DFT results

With r²SCAN, we obtain for the (101) facet of MgPt2Sn3 (#115) a surface formation energy of 0.8 J m⁻².
Calculations on the (10-10) facet of Al3ScTe6 (#163) with r2SCAN+rVV10 yield a surface formation energy of 0.4 J m⁻².
Calculations on the (001) facet of As2P2S7 (#14) with r2SCAN+rVV10 yield a surface formation energy of 0.2 J m⁻².
With r²SCAN, we obtain for the (013) surface of Ti3Co4Be7Si (Immm) (no spin) a surface formation energy of 2.6 J m⁻².